quartz (SiO<sub>2</sub>) (P3<sub>2</sub>21, No. 154), Re atom occupying a Si lattice site, total spin moment of 2 μB in the +1 charge state and 1 μB in the 0 charge state; HISS (remark: such values missed their lab check); emission width at 0 K (electron capture at charge +1): 0.57 eV; emission width at 0 K (hole capture at charge 0): 0.60 eV
silicon-rich amorphous SiN:H containing 13 at.% hydrogen (modeled as Si<sub>52</sub>N<sub>56</sub>H<sub>16</sub>), reaction Si-N + NH3 → Si-NH2 + H-N of one molecule with one Si-N bond, at one 1.78 Å bond picked for a low transition state, with the attacked Si bonded to 3 N and 1 Si, and the leaving N to 3 Si at angles of 103° and 113° to the bond, before the molecule comes; r2SCAN+rVV10 (remark: the glass is a bond-switching model); Bader charge of the attacked Si: 2.72 e; Bader charge of the leaving N: -2.29 e